Computed values

| Compound | Symmetry | Method | Electron occupation of the 4p subshell per rubidium atom | Band center ε_4p − E_F of occupied Rb states [eV] | Electron occupation of the 5d subshell per cerium atom | Electron occupation of the 4f subshell per cerium atom | Band center ε_4f − E_F of occupied Ce states [eV] | Electron occupation of the 4p subshell per bromine atom |
|---|---|---|---|---|---|---|---|---|
| rubidium cerium bromide Rb5Ce2Br12 | C2/m, no. 12 | r2SCAN+U | 6.0 | -9.97 | 1.8 | 1.0 | -0.64 | 5.5 |